Simulation summary

formula & space group & system & functional & remark & result & experimental value \\
\hline
In₄Fe₃RuGa₄ & Imm2, orthorhombic & - & DFT (PBEsol) & - & mean Fe–neighbor distance (14 nearest neighbors) 2.911 Å & - \\
ZrTaAlC & Imm2, orthorhombic & - & DFT (r2SCAN) & - & mean Zr–neighbor distance (3 nearest neighbors) 2.276 Å & - \\
Pt₇Ge & Fm3̄m, cubic & neutral V_Ge center, 32-atom host supercell & r2SCAN+rVV10 & - & density of states N(E) averaged over approximately E_F ± 0.4 eV 0.970 states/eV per atom & - \\
(112̄0)-oriented KIrS₂ surface & P3̄m1, trigonal & film 3.7 angstroms in thickness & optB88-vdW & - & valence band maximum below the vacuum level 3.2 eV & - \\
Pb₈S₃Se₃Te₂ & Pm, monoclinic & neutral V_Pb center (site 3 of 8), 32-atom cell, μ_i = μ_i(pure element) & SevenNet-l3i5 (machine-learned potential) & - & defect formation energy 1.2 eV & - \\
Mg₂Ni₃As & R3̄m, rhombohedral & Zn_Ni center, 1 in every 12 substituted & AM05 & doubtful: it includes the strain energy of another functional's geometry & ΔE_sub 0.6 eV & - \\
HfGeO4 & I41/a & La substituting for Hf, 1 in 4 & hybrid DFT (HSE06) & - & calculated largest energy gap near the Fermi level 4.987 eV; calculated electronic gap between occupied and empty levels 0.458 eV; total magnetic moment per cell 1 μB; largest on-site spin moment 0.328 μB & - \\
CoNi2Zn & I4/mmm & (100) surface, 5.3 Å film & DFT-LDA & - & calculated E_g 0.0 eV & - \\
CaNi4Ge6 & I-42m & (100) surface, 9.4 Å film & hybrid DFT (HSE06) & doubtful: it includes the strain energy of another functional's geometry & surface energy γ 1.2 J/m^2 & - \\
ScNi₂Sb & P6₃/mmc, hexagonal & - & SevenNet-l3i5 (machine-learned potential) & - & formation energy from the elements -0.6 eV atom⁻¹ & - \\
Cr₂In₄Se₇S & Cm, monoclinic & - & DFT (r2SCAN) & - & formation energy from the elements -0.7 eV atom⁻¹ & - \\
ZrTi₅C₆ & P3̄m1, trigonal & - & hybrid DFT (HSE06) & - & density of states N(E) averaged over approximately E_F ± 0.4 eV 0.106 states/eV per atom & - \\
MgScInS₄ & Imma, orthorhombic & Sb_S center (next to 1 In, 2 Mg and 1 Sc), 1 in every 16 substituted & hybrid DFT (HSE06) & doubtful: it includes the strain energy of another functional's geometry & ΔE_sub 3.6 eV & - \\
ZrTi₄VN₆ & P1, triclinic & - & mBEEF & - & density of states N(E) averaged over approximately E_F ± 0.4 eV 0.431 states/eV per atom & - \\
(100)-oriented AuAgIn surface & I4mm, tetragonal & film 10.7 angstroms in thickness & hybrid DFT (HSE06) & - & density of states N(E) averaged over approximately E_F ± 0.2 eV 0.268 states/eV per atom & - \\
(101̄0)-oriented Sc₄PtCu₂Ga surface & R3̄m, rhombohedral & film 5.3 angstroms in thickness & DFT (r2SCAN) & - & average nearest-neighbor distance 2.665 Å; separation of the film's two opposite outermost atomic planes 3.966 Å; closest atom–atom distance 2.544 Å & - \\
Mg₁₄ZrNi & P6̄m2, hexagonal & neutral V_Mg center (next to 12 Mg), 32-atom host supercell & r2SCAN+rVV10+SOC & - & density of states N(E) averaged over approximately E_F ± 0.4 eV 0.513 states/eV per atom & - \\
Sc₂Pt₉Zn & P4/mmm, tetragonal & - & DFT (r2SCAN) & - & unit-cell edge length a 3.958 Å; unit-cell edge length c 11.81 Å & - \\
(110)-oriented α-PbO2-type tin dioxide surface & Pbcn, orthorhombic & film 11.0 angstroms in thickness & r2SCAN+D3(BJ)-ATM & - & electron affinity χ 5.7 eV & SnO2 (P42/mnm): electron affinity 4.8 eV \\
Hg2MgZnSe4 & I-4 & - & DFT (r2SCAN) & - & aggregate shear-wave velocity V_S 1.689 km s⁻¹; Debye temperature from elastic wave velocities 188.7 K & - \\
SrCa2Al & P4mm & (110) surface, 8.2 Å film & rMS-RPBEl & - & electron work function 2.7 eV & - \\
Zr₄Ti₂BSb₂ & Amm2, orthorhombic & - & DFT (PBEsol) & - & density of states N(E) averaged over approximately E_F ± 0.4 eV 0.550 states/eV per atom; ΔE_mix vs. P6̄2m Ti₆BSb₂ and P6̄2m Zr₆BSb₂ -22.14 meV per atom & - \\
CrGeO₄ & I4₁md, tetragonal & - & hybrid DFT (HSE06) & doubtful & calculated E_g 1.2 eV & - \\
Pb₄SSe₂Te & P4/mmm, tetragonal & - & hybrid DFT (HSE06) & - & volume 30 Å³/atom & - \\